Computed values

a slab model of the monoclinic ZrO₂ (-111) surface (P21/c, free-standing, 8 cation layers) (each surface carrying 4 added H₂O per 44 Å²) was studied in r2SCAN on r2SCAN+rVV10 geometries (remark: not checked against measurements), where its energy with respect to the bulk monoclinic (P21/c) phase and isolated H₂O at 0 K equals -73.1 meV per cation.